At the DFT-r2SCAN level, the KIn3Ta3WO12(10-11) surface (R-3m, rhombohedral) shows a surface energy of 0.86 J/m².